First-principles data

Ti2HfCN2 in P3m1, No. 156 (+1% uniaxial strain along [0001]) was studied in DFT-PBE, where its mean transverse strain equals -0.237 %.

TaNb2C3 in Cm, No. 8 was studied in DFT-PBE, where its density of states within about 0.2 eV of the Fermi level equals 0.817 states/eV per atom.